Simulation summary

Calculations on Fm-3m Ag(100) on Fm-3m KF(100) with r²SCAN+rVV10 yield a shortest interatomic distance across the interface of 2.74 Å and an interfacial dipole energy of 1.54 eV.
With r²SCAN+rVV10, we obtain for a film of Si3N4(10-10) [P31c] on ZnSe(110) [F-43m] an interface separation energy of 1.27 J m⁻², a shortest interatomic distance across the interface of 2.00 Å and an interfacial dipole energy of -0.609 eV.
With DFT-r2SCAN, we obtain for MgZnBe6O8 (I-4m2) a V/N of 7.9 Å3/atom.
With r²SCAN+rVV10 with HSE06 band edges, we obtain for Ag3Sn(001) [Pmmn] on a TlF3(010) [Pnma] substrate (remark: this method failed a lab check: a barrier's change between two metals on one substrate) an E_c − E_F at the interface of -0.918 eV and an E_F − E_v at the interface of 4.16 eV.